DFT results

We ran PBEsol on Co3Pd4Ni [Pmm2] (-0.5% uniaxial strain along [010]) and found that its density of electronic states g(E) within roughly 0.2 eV on either side of the Fermi level is 1.171 states/eV per atom, its spin polarisation near the Fermi level is -76.88 %, its largest on-site spin moment is 1.990 μ_B, its strain energy is 0.260 meV per atom and its uniaxial tensile stress (negative in compression) is -1.411 GPa.

When Cr7Ga [I4/mmm] is calculated with r²SCAN (remark: doubtful), the density of electronic states g(E) within roughly 0.2 eV on either side of the Fermi level is 0.064 states/eV per atom, the spin polarisation near the Fermi level is -62.26 %, the Voigt–Reuss–Hill shear modulus is 118.6 GPa, the polycrystalline Young's modulus (Hill) is 264.6 GPa, the elastic stiffness c11 is 274.9 GPa and the elastic stiffness c12 is 30.51 GPa.

We ran HISS on TiCo2Ge [No. 123] and found that its calculated energy band gap is 0.00 eV.

When Li3RhO4 [No. 139] is calculated with vdW-DF2, the density of electronic states g(E) within roughly 0.2 eV on either side of the Fermi level is 0.540 states/eV per atom, the spin polarisation near the Fermi level is 80.44 % and the largest on-site spin moment is 0.987 μ_B.